Calculated properties

According to PBE, Fe₂Rh₃Ge₃ [No. 55] has a lattice constant a of 5.398 Å, a lattice constant b of 10.00 Å and a lattice constant c of 4.062 Å. According to PBE, CdZn₂S₃ [No. 156] (-2.4% biaxial strain in the (0001) plane) has a lattice constant a of 3.857 Å, a lattice constant c of 9.942 Å, a density of 4.399 g/cm³, a mean distance to the nearest neighbour of 2.372 Å, a shortest distance from S to its first shell of neighbours of 2.337 Å and a longest distance from S to its first shell of neighbours of 2.541 Å. According to PBEsol, CdZn3S4 [P3m1] (-1.2% uniaxial strain along [1-100]) has a lattice constant a of 3.825 Å, a lattice constant c of 12.77 Å, a density of 4.445 g/cm³, a mean distance to the nearest neighbour of 2.336 Å, a shortest distance from S to its first shell of neighbours of 2.306 Å and a longest distance from S to its first shell of neighbours of 2.502 Å. According to PBE+U, Ba₃PdCrO₆ [No. 15] has a lattice constant a of 9.752 Å, a lattice constant b of 10.27 Å, a lattice constant c of 7.066 Å and a β of the conventional cell of 93.50 °.